DFT results

(0 1 0)-oriented HfTiSi2 surface [Pmc21], 10.2 Å slab by PBEsol => mean distance to the nearest neighbour 2.496 Å, distance between the film's outermost nuclei 9.259 Å, shortest distance between two atoms 2.372 Å
(0 0 1)-oriented Ge2Si surface [C2/c], slab thickness 6.5 Å, H-passivated by r2SCAN => surface energy relative to the bulk and H2 molecules 0.220 J/m²
(1 1 0)-oriented zincblende SiGe surface, slab thickness 17.7 Å, H-passivated by LDA => ionization potential 4.52 eV
Pt8Si3Ge [P4/mmm] by PBE => energy of formation -0.63 eV per atom
(0 0 1)-oriented aluminum tantalate surface [C2/m], 6.2 Å slab by PBEsol => ionization potential 6.87 eV
(0 0 1)-oriented PbCl2-type barium bromide surface, 14.8 Å slab by r2SCAN => computed smallest direct gap 5.040 eV
(11-20)-oriented diniobium carbide surface [P-3m1], 7.8 Å slab by PBE => work function 3.40 eV
rubidium hexaiodoplatinate [Fm-3m], I_i[0] defect, 36-atom supercell by PBE => largest shift of a host atom 0.108 Å